Compound	Space group	Case	Method	Remark	Result
yttrium indium manganese oxide (YInMn2O7)	Imma	-	hybrid DFT (HSE06)	-	harmonic mean of the directional hole effective masses 0.934 m₀; largest local spin magnetic moment μ_spin 2.809 μ_B
C8H21NO4Te	P-1	-	r2SCAN+D3(BJ)	doubtful	harmonic mean of the directional hole effective masses 3.710 m₀
ZrGe2O6	P-31m	-	DFT-PBEsol	doubtful	harmonic mean of the directional hole effective masses 1.883 m₀
K3BSb2	C2/c	using the K3BAs2 cell parameters	DFT (r2SCAN)	-	harmonic mean of the directional hole effective masses 0.611 m₀
Sb2STe2	R-3m	-	vdW-DF2	doubtful: the gap is so narrow that the bands may be inverted	harmonic mean of the directional hole effective masses 0.145 m₀
WSBr4	P-1	-	rev-vdW-DF2	doubtful	harmonic mean of the directional hole effective masses 1.541 m₀
InGaAl2BSb5	Cm	-	DFT (r2SCAN)	doubtful: the gap is so narrow that the bands may be inverted	harmonic mean of the directional hole effective masses 0.103 m₀
SiGe5N8	Pm	-	mBJ	doubtful	harmonic mean of the directional hole effective masses 4.359 m₀
indium aluminum tungsten oxide (InAlWO6)	P-31c	(11-20) plane strained biaxially by -1.2%	DFT-PBEsol	doubtful	harmonic mean of the directional hole effective masses 1.669 m₀
sodium barium niobium oxide (Na2BaNb2O7)	I4/mmm	-	TPSS	-	harmonic mean of the directional hole effective masses 1.876 m₀
tin zirconium oxide (Sn2ZrO4)	P4_2/mbc	-	DFT (r2SCAN)	doubtful	harmonic mean of the directional hole effective masses 1.619 m₀
C9H6AuClN3PS3	P-1	at a pressure of 4 GPa	r2SCAN+D3(BJ)	-	harmonic mean of the directional hole effective masses 1.461 m₀
BeCd2SeTe2	Imm2	using the BeZn2SeTe2 cell parameters	DFT-PBEsol	doubtful	harmonic mean of the directional hole effective masses 0.244 m₀
indium sulfide (InS)	Pnnm	under uniaxial strain of +1.5% in the [001] direction	PBEsol+D3(BJ)	-	harmonic mean of the directional hole effective masses 0.653 m₀
potassium gallium telluride (KGaTe2)	Cccm	-	DFT (r2SCAN)	doubtful	harmonic mean of the directional hole effective masses 0.923 m₀
copper zinc scandium selenide (CuZnScSe3)	Cm	-	DFT (r2SCAN)	doubtful	harmonic mean of the directional hole effective masses 0.674 m₀